Calculated properties

- ordered Sn0.5Ge0.25Si0.25 (Pmm2), uniaxial strain ε = -0.75% along [100]: GFN1-xTB (tight binding) E_strain 0.374 meV atom⁻¹, applied uniaxial stress (σ > 0 for tension) -0.429 GPa
- In3Ga2Al2P7 (R3m), +2.4% equibiaxial strain in (10-10): GFN1-xTB (tight binding) volume per atom 24.3 Å³ per atom
- ordered LiTa0.5Nb0.5O3 (R-3): GGA-PBE calculated bandgap energy 2.88 eV
- GaBP2 (P3m1), biaxially strained by +1% in the (0001) plane, cell otherwise fixed: PET-OMat-S (machine-learned potential) E_strain 2.375 meV atom⁻¹, mean in-plane stress σ∥ (positive = tensile) 2.283 GPa
- NaBiTi2O6 (P4mm): PBE+U (remark: doubtful) average electron effective mass 1.32 m0
- CoPO4 (Pnma): PBE+U unit cell dimension a 9.669 Å, lattice parameter b 5.953 Å, lattice constant c 4.863 Å
- Ba2SrTi3O9 (Pm), biaxially strained by +2.4% in the (001) plane, cell otherwise fixed: r2SCAN meta-GGA average electron effective mass 0.86 m0
- ordered W0.5Mo0.5S1.5Se0.5 (P3m1), -1.2% equibiaxial strain in (0001): PET-OMat-S+D3(BJ) (machine-learned potential) E_strain 4.176 meV atom⁻¹, mean in-plane stress σ∥ (positive = tensile) -3.152 GPa